Simulation summary

formula & system & functional & remark & core-level Ge 3d5/2 binding energy (from the vacuum level of the adsorbate-free surface, calibrated to one measured line) [eV] & core-level Ge 3d5/2 binding-energy shift (relative to the substrate's own line) [eV] \\
\hline
Ge(100)-(2×1), with one H on each dimer atom & surface Ge atom (bonded to H and 2 Ge, and to F of the adsorbate; level with the adsorbate-free surface's top heavy atom) beside reacted NF3 (split into F2N (on Ge) and F (on Ge)), coverage 0.78 per nm² & HSE06 ΔSCF on r2SCAN+rVV10 geometries & a 3p hole stands in for the 3d one; other products may be lower & 34.69 & 0.99 \\